Simulation summary

Crystal & Space group & Case & Theory & Remark & Result \\
\hline
amorphous InGaZnO4 of low density (5.24 g/cm³) & - & O atom (bonded to 1 In and 2 Zn at 1.86 to 2.05 Å), defect-free, quenched sample 8 & HSE06 on r2SCAN geometries & such values missed their lab check; a learned potential made the glass & ¹⁷O quadrupolar coupling constant C_Q 5.48 MHz \\
β-trisilicon tetranitride & - & magnesium-for-silicon substitution (MgSi), charge 0, spin 1, about Cs symmetry, nucleus: Si with 4 N at 1.72 to 1.74 Å, 1.74 Å from the atom with the most spin & HSE06 & - & atomic spin population (Voronoi partitioning) 0.001 electrons; s contribution to the site's PAW-sphere spin magnetisation -0.003 electrons; net p-electron spin within the atom's projector augmented-wave sphere -0.007 electrons; d-projected spin magnetization within the atom's PAW sphere 0.006 electrons \\
missing O atom with N added, near the boundary of amorphous SiO2 on amorphous InGaZnO4 (model 2) & - & 3.2 Å into the amorphous InGaZnO4 from interface 1 & HISS & one site in one model; shallow levels aren't counted & q(E_F = E_VBM), a-InGaZnO4 1 e; stable charge state with the Fermi level at the conduction band minimum of a-InGaZnO4 -1 e \\
Si(100)-(2×1) with two F atoms per dimer, one at each end & - & surface Si atom (bonded to F and 2 Si, and to O of the adsorbate; 1.4 Å below the adsorbate-free surface's top heavy atom) beside reacted CoCp(CO)2 (inserted into a surface Si-Si bond), coverage 0.85 per nm² & r2SCAN ΔSCF on r2SCAN+rVV10 geometries & its lab check passed, but had no case like this; other products may be lower & BE(Si 2p3/2) relative to E_vac of the surface prior to adsorption (single-line experimental calibration) 107.47 eV; Si 2p3/2 BE shift from the substrate signal 1.93 eV; initial-state contribution to the Si 2p3/2 core-level shift relative to the substrate peak 1.18 eV; ΔBE_final(Si 2p3/2) vs. substrate peak 0.75 eV \\
non-crystalline In2O3 & - & O atom (bonded to 4 In; 2.71 Å from the defect) at an O vacancy (charge +2; the missing O was bonded to 4 In; nearest metals In at 1.9 Å, In at 2.3 Å, In at 2.6 Å, In at 2.8 Å and In at 3.0 Å) & r2SCAN & not checked against measurements; a learned potential made the glass; without the cell's charged background, about 0.2 eV higher per unit of positive charge; with the core hole its sign may differ & initial-state O 1s binding energy relative to the average for oxygen in the defect-free film 0.39 eV; initial-state O 1s core-level binding energy shift relative to the same atom in the defect-free structure 0.09 eV \\
Al3Ti & I4/mmm & (001) surface, outer planes as cut: AlTi/Al2/AlTi/Al2 at depths of 0.0/2.2/4.3/6.5 Å, axes: 3.8 × 3.8 × 8.6 Å & r2SCAN+rVV10//rev-vdW-DF2 & not checked against measurements & work function 4.17 eV \\
a-SiO2 (4.1 OH/nm²) & - & reaction O-[C3H9Si]* + MoF6 → O-MoF5* + [C3H9Si]F at a full inhibitor layer of (dimethylamino)trimethylsilane (bound by SiMe3(NMe2) + H* → SiC3H9* + C2H7N; 2.8 per nm²), less one molecule per cell,, 1.45 nm² cell, gas at 10 Pa & transition-state theory on rev-vdW-DF2//r2SCAN+rVV10 & not checked against measurements; an unconfirmed saddle; one patch of a glass that a learned potential made; the separated products may be too high; the slab has a lower form; with estimated vibrations & log10 of the net rate per site in s⁻¹ at 250 °C, ignoring competing reactions -14.1; log10 of the net rate per site in s⁻¹ at 400 °C, ignoring competing reactions -11.0; log10 of the net rate per site in s⁻¹ at 550 °C, ignoring competing reactions -9.0 \\
the gas-phase dissociative ionization e⁻ + PH(iPr) → P(iPr)⁺ (rearranged) + H + 2 e⁻ & - & - & CCSD(T)//ωB97X-D3(BJ) & not checked against measurements & reaction threshold energy from thermochemistry at 0 K 11.25 eV \\
Si vacancy near the interface of pseudomorphic Si0.75Ge0.25 on Si(001) & - & 2.1 Å into the Si0.75Ge0.25 from interface 1, at a site bonded to 4 Si & HSE06 & one site in one model; a nearby site is lower; a lower state of another sort isn't counted; this method missed its lab check & effective U for charge state +1 0.03 eV; effective U for charge state 0 0.75 eV; effective U for charge state -1 0.09 eV \\
Sn6Au4K & Fddd & r2SCAN structure, axes a < b < c & LAK & - & specific Sharvin conductance, (001) plane 0.162 ×10¹⁵ S/m²; specific Sharvin conductance, (100) plane 0.315 ×10¹⁵ S/m²; specific Sharvin conductance, (010) plane 0.338 ×10¹⁵ S/m²; specific Sharvin conductance, (110) plane 0.326 ×10¹⁵ S/m²; specific Sharvin conductance, (101) plane 0.304 ×10¹⁵ S/m²; specific Sharvin conductance, (011) plane 0.323 ×10¹⁵ S/m² \\
Σ35 (513)[11-2] symmetric tilt grain boundary in fcc Rh & - & - & LAK + Landauer transport & the same calculation in r2SCAN missed its lab check & area-specific resistance 0.363 fΩ m²; average reflection probability R 46.1 %; Landauer–Büttiker conductance per unit area 1.269 ×10¹⁵ S/m² \\
amorphous In-Zn mixed oxide with a molar In-to-Zn ratio of 1:3 & - & O atom (bonded to 1 In and 3 Zn; 2.63 Å from the defect) at interstitial H (charge -1; as a hydroxyl; nearest metals Zn at 2.3 Å, Zn at 2.4 Å, Zn at 2.5 Å, Zn at 2.7 Å and Zn at 2.9 Å) & HSE06 on r2SCAN geometries & such values missed their lab check; a learned potential made the glass; it may ionize in a larger cell; metals trap two of the electrons, and in HSE06 such forms are almost never as stable as charge +1; includes a lasting rearrangement of the glass & ¹⁷O quadrupolar coupling constant C_Q 2.80 MHz \\
transition state for the gas-phase silylation reaction PtCl2(CO)2 + SiH4 → Pt(SiH3)Cl(CO)2 + HCl & - & singlet path, step 1 of 2 & ωB97X-D3(BJ) & - & separation of the hydrogen and chlorine atoms between which the reaction forms a bond 2.83 Å; Mayer bond index of the H-Cl bond that the reaction creates 0.00 \\
4H-SiC & P63mc & P on Si's site next to a vacancy of C, 4H polytype, charge -1, on the C site with 4 Si at 1.89 Å and the Si site with 4 C at 1.89 to 1.90 Å, atom: C with 1 P at 1.88 Å and 3 Si at 1.89 to 1.91 Å, 1.9 Å from the defect & PBEsol ΔSCF on r2SCAN geometries & such values missed their lab check & C 1s binding energy shift with respect to the corresponding site in the pristine bulk 0.15 eV; C 1s XPS chemical shift vs. the mean of all carbon sites in the defect-free crystal 0.18 eV \\
w-GaN:Gd with Gd at 8.33% of cation sites & - & (0001) film at -3% biaxial strain, one quasi-random Ga44Gd4N48 cell & r2SCAN+rVV10 & not checked against measurements & piezoelectrically stiffened longitudinal sound velocity along the c axis 7.70 km s⁻¹ \\
Si(100)-(2×1):H with one H per dimer atom versus amorphous SiO2 with 4.1 OH nm⁻² & - & initial uptake of MoCl5 after the inhibitor butylphosphonic acid (100 Pa; a layer with a one-molecule gap in each cell wherever it stays), precursor at 10 Pa & transition-state theory on rev-vdW-DF2//r2SCAN+rVV10 (no better than guessing on published processes) & this method missed its lab check on sticking probabilities; first steps on ideal surfaces, not a film's selectivity; one patch of a glass that a learned potential made; the slab has a lower form; this approach missed its lab check on selectivity & log10 uptake rate ratio (H-terminated Si/SiO2) at 250 °C -4.0; log10 uptake rate ratio (H-terminated Si/SiO2) at 400 °C -3.7; log10 uptake rate ratio (H-terminated Si/SiO2) at 550 °C -3.5 \\